First-principles data

orthorhombic HoAsSe (Pnma) | r2SCAN meta-GGA | u_rms(Ho) along a at 298 K: 0.083 Å | rms displacement of Ho along the b axis at 298 K: 0.072 Å | u_rms,∥c(Ho, 298 K): 0.072 Å | u_rms(As) along a at 298 K: 0.084 Å | rms displacement of As along the b axis at 298 K: 0.083 Å | u_rms,∥c(As, 298 K): 0.080 Å